| compound | space group | case | method | remark | result | experiment |
|---|---|---|---|---|---|---|
| PbSb2O6-type SrSb2O6 | P-31m | -3.6% biaxial strain in the (0001) plane | PBE | - | energy relative to the unstrained structure 34.84 meV/atom; avg. in-plane stress (+ = tension) -10.39 GPa | - |
| Mn2Fe5Pt | Amm2 | - | PET-OMat-S (machine-learned potential) | - | bulk elastic modulus 177 GPa | - |
| tetragonal ordered In0.5Al0.5P | P-4m2, no. 115 | uniaxially strained by +1.6% along [001] | PBEsol | without LO-TO splitting | maximum zone-center phonon frequency (no LO-TO splitting) 409 cm^-1 | - |
| perovskite potassium nickel trifluoride | - | biaxially strained by -0.8% in the (001) plane | PBEsol | doubtful | min. optical phonon freq. at Γ (imag. as negative) 142.4 cm^-1 | - |
| monoclinic Pt3S6Se2Ta | P2/m, no. 10 | biaxially strained by +1% in the (100) plane | PBE+D3(BJ) | doubtful: the average over energy may be far from the value at the Fermi level itself, and can even change the other way | N(E) within ~0.4 eV of EF 0.337 states/eV per atom | - |
| trigonal MoSe4Ti | P-3m1, no. 164 | - | PBE | - | calculated band-gap energy 0.00 eV | - |
| trigonal MoN2Zr | P-3m1, no. 164 | - | PBE | - | ΔHf -0.81 eV per atom | - |
| wurtzite magnesium telluride | - | - | PBE+D3(BJ) | - | calculated band-gap energy 2.37 eV | band gap 3.49 eV (β, wurtzite, direct) |
| monoclinic ordered Zr0.25Ti0.75Si | P2_1/m, no. 11 | - | PBE | doubtful: the average over energy may be far from the value at the Fermi level itself, and can even change the other way | N(E) within ~0.4 eV of EF 0.403 states/eV per atom | - |
| cubic tetrairon nitride | Pm-3m, no. 221 | ferromagnetic | LAK | - | total magnetic moment per atom 2.24 μB/atom | Fe4N (Pm-3m): saturation moment per atom 1.78 μB |
| InGaN2 | P3m1 | - | PET-OMat-S (machine-learned potential) | - | atomic volume 13.9 Å^3/atom | - |
| cubic lithium tungstate | Fd-3m, no. 227 | - | PBEsol | - | density 5.789 g/cm3; average nearest-neighbor distance ⟨dNN⟩ 1.890 Å; unit-cell edge length a 8.437 Å; mean Li-site bond distance (CN = 6) 2.127 Å | - |
| monoclinic B3GaP4 | Cm, no. 8 | - | r2SCAN | - | mean B-site bond distance (CN = 4) 2.014 Å | - |
| monoclinic La4O9Y2 | C2/m, no. 12 | biaxially strained by -1.5% in the (100) plane | r2SCAN | - | longest center-to-vertex distance in the La coordination polyhedron 2.940 Å; strain along the (100) plane normal 1.764 % | - |
| hexagonal AsBeNa | P6_3/mmc, no. 194 | - | PBEsol | - | calculated lowest direct band-gap energy E_dir 1.259 eV | - |
| monoclinic AlGa5N6 | Cm, no. 8 | biaxially strained by -2.4% in the (001) plane | PBE | - | unit-cell edge length a 16.24 Å; lattice parameter b 3.126 Å; unit-cell parameter c 5.268 Å; density 5.708 g/cm3; average nearest-neighbor distance ⟨dNN⟩ 1.918 Å; distance from aluminum to the closest atom in its first coordination shell 1.877 Å | - |